Task: estimate the HSE06 hybrid DFT result for a regular Hf atom (as a self-trapping site) near the interface of amorphous HfO2 on amorphous SiO2 (distance to interface 1 = 1.7 Å, in a-HfO$_{2}$, O coordination number 6) (remark: one site in one model; this method missed its lab check).
Answer: U_eff = E(q+1) + E(q−1) − 2E(q) at q = -1 0.38 eV